DFT results

Measurements on undoped MgTe (phase not stated) find a band gap of 3.5 eV (approximate). We ran rVV10 on Bi at the Mg position in MgTe (space group No. 166) (site fraction 1/14) (remark: doubtful) and found that its calculated largest energy gap near the Fermi level is 0.505 eV.

When Cl substituting for Se (site 5 of 6) in Rb2ZnP2Se6 (space group P-1) (1 in 24) is calculated with r2SCAN (remark: doubtful: it relaxed to a cell whose proportions differ from the given one's by over 8%), the net spin magnetic moment per cell is 1 Bohr magnetons and the largest local magnetic moment (spin contribution) is 0.243 Bohr magnetons.

When Se at the S position (site 3 of 6) in ordered SnS₁.₅Te₀.₅ (space group No. 156) (site fraction 1/18) is calculated with r²SCAN+D3(BJ), the lattice parameter along the a axis is 3.762 Å, the lattice parameter c is 24.77 Å, the mean distance between the dopant and its 3 nearest neighbours is 2.713 Å and the change in cell volume per atom is 0.575 %.

When a (100) slab of VW (thickness ≈ 8 Å) is calculated with BEEF-vdW, the magnetization M is 0.35 μB/atom.